{"compound": "SrAlB3O7", "space_group": "Cmme", "method": "DFT-r2SCAN", "specific heat capacity at constant volume cV (T = 298 K) [J/g·K]": 0.640}
{"compound": "KB3H8", "space_group": "P21/m", "method": "DFT-r2SCAN", "specific heat capacity at constant volume cV (T = 298 K) [J/g·K]": 1.50}
{"compound": "BaMg2Si2O7", "space_group": "C2/c", "method": "DFT-r2SCAN", "specific heat capacity at constant volume cV (T = 298 K) [J/g·K]": 0.576}
{"compound": "Sc(NH3)Br3", "space_group": "P-1", "method": "r²SCAN+rVV10", "specific heat capacity at constant volume cV (T = 298 K) [J/g·K]": 0.449}
{"compound": "LiMnPO4", "space_group": "Pnma", "method": "r²SCAN+U", "specific heat capacity at constant volume cV (T = 298 K) [J/g·K]": 0.768}
{"compound": "SmMnSbO", "space_group": "P4/nmm", "method": "DFT-r2SCAN", "specific heat capacity at constant volume cV (T = 298 K) [J/g·K]": 0.264}
{"compound": "Lu5Y3O12", "space_group": "I212121", "method": "DFT-r2SCAN", "specific heat capacity at constant volume cV (T = 298 K) [J/g·K]": 0.302}
{"compound": "RbUBr6", "space_group": "R-3", "method": "r²SCAN+rVV10", "specific heat capacity at constant volume cV (T = 298 K) [J/g·K]": 0.242}